Computed values

| formula | symmetry | system | functional | remark | result |
|---|---|---|---|---|---|
| ordered MnCo₂Al₁.₅In₁.₅ | I4/mmm, #139 | - | r2SCAN+rVV10 | - | net spin moment 0.80 μB per atom |
| Ta₂NiPdAl₂ | C2/m, #12 | - | r²SCAN | - | formation energy from the elements -0.49 eV atom⁻¹ |
| MgCuN | P4₂/mmc, #131 | - | LDA | - | volume per atom 11.8 Å³/atom |
| V₆PtAl | Pm3̄, #200 | - | optPBE-vdW | - | formation energy from the elements -0.31 eV atom⁻¹ |
| CdAgCl₃ | P3̄1m, #162 | same cell size and shape as MgAgCl₃ | r²SCAN | - | orientationally averaged electronic relative permittivity ε_r,∞ 3.694; directionally averaged long-wavelength refractive index 1.922; refractive index difference n_e − n_o -0.092 |
| lithium thioantimonate | P4̄3m, #215 | +1% equibiaxial strain in (001) | r²SCAN | - | mass density 2.575 g/cm³; mean nearest-neighbour (NN) spacing 2.389 Å; min. Sb–1NN distance 2.356 Å; distance from Sb to its farthest first-shell neighbor 2.356 Å; strain along the (001) plane normal -1.155 % |
| LiBiOSe | P4/nmm, #129 | (001) plane strained biaxially by -2.25%, remaining dimensions unchanged | PBEsol | without LO-TO splitting | highest Γ-point phonon frequency 487 cm⁻¹ |
| ordered LiCl₀.₅I₀.₅ | I4̄2d, #122 | -3% equibiaxial strain in (001) | evGW0@PBEsol | - | calculated E_g 6.91 eV |